According to r²SCAN+rVV10, SnGa4Sb2Se [I-42m, no. 121] has a mean atomic volume of 27 Å³ per atom. According to DFT-r2SCAN, Sn2MnHf [Pbam, no. 55] has a net magnetic moment μ of 0.0 μB per atom. According to DFT-r2SCAN, Na15BaIn4O9F11 [Cm] has a ρ of 4.22 g/cm3 and an energy of cohesion of 4.05 eV per atom. According to r²SCAN+rVV10, SnGe2O5 [P-1, no. 2] has a ΔH_f of -1.8 eV per atom.